First-principles data

Formula; Space group; Theory; Remark; E_mix (ref. ReGaSi and MnGaSi, both P4/nmm) [meV/atom]
manganese rhenium gallium silicide (Mn3ReGa4Si4); I4mm, no. 107; HSE; doubtful: it includes the strain energy of another functional's geometry; 12.27
manganese rhenium gallium silicide (MnReGa2Si2); Imma, no. 74; LDA; doubtful: it includes the strain energy of another functional's geometry; 27.80
manganese rhenium gallium silicide (MnRe3Ga4Si4); I4mm, no. 107; r2SCAN+rVV10; doubtful: it includes the strain energy of another functional's geometry; 17.07